When WAs2 [C2/m] is calculated with PBEsol, the R at 589 nm is 47.42 %, the optical constant n at 589 nm is 4.216, the k at 589 nm is 2.206, the optical constant n at 193 nm is 1.842 and the k at 193 nm is 3.065. When LiTiPb2O6 [R3] (+3% uniaxial strain along [1-100], other dimensions held) is calculated with HSE06, the computed Eg is 0.00 eV. We ran optB86b-vdW on W3Si2 [P4/mbm] ((001) biaxial strain, ε = +2%) and found that its near-Fermi-level density of states (DOS, window half-width ≈ 0.2 eV) is 0.539 states/eV per atom. When Ni9BiSb2O3 [P-3m1] ([0001]–[1-100] shear strain: +2.4%) is calculated with r2SCAN, the near-Fermi-level density of states (DOS, window half-width ≈ 0.4 eV) is 0.677 states/eV per atom, the strain energy is 0.632 meV/atom and the stress in shear is 0.654 GPa. When Cd2Sn2AsSb3 [C2] ((100) biaxial strain, ε = -2.25%) is calculated with r2SCAN, the maximum first-shell bond length around arsenic is 2.647 Å and the strain perpendicular to the (100) plane is 2.656 %. We ran PBEsol+DMFT on Ru5Co2Ni [R-3m] and found that its largest lasting magnetic moment of any d shell in the paramagnetic regime is 1.304 μB, its maximum short-time (τ = 0) d-shell moment is 1.807 μB and its effective mass enhancement is 3.117. We ran vdW-DF-cx on BaRuN3 [Cmcm] and found that its near-Fermi-level density of states (DOS, window half-width ≈ 0.2 eV) is 0.341 states/eV per atom and its ΔE (vs. Pmc21 phase) is -87.33 meV/atom. We ran PET-OMat-S (machine-learned potential) on molybdenum diphosphide [C2/m] (under uniaxial strain of +2.4% in the [001] direction) and found that its strain energy is 7.021 meV/atom and its uniaxial tensile stress (negative in compression) is 6.291 GPa. When Na2PdF3Cl [Amm2] is calculated with LDA (remark: doubtful: it includes the strain energy of another functional's geometry), the formation energy is -1.97 eV per atom. When Ni2BiCuIn8 [P422] is calculated with PBEsol, the formation energy is -0.01 eV per atom. We ran PBEsol+SOC on MoRh [P4/mmm] ((001) biaxial strain, ε = -2.4%) and found that its computed Eg is 0.00 eV. When unstrained MoRh (phase not stated) is measured, the band gap is 0 eV (a metal, no gap). When B20 manganese monogermanide ((111) biaxial strain, ε = +2%) is calculated with r2SCAN (remark: doubtful), the V/N is 14.2 Å^3/atom.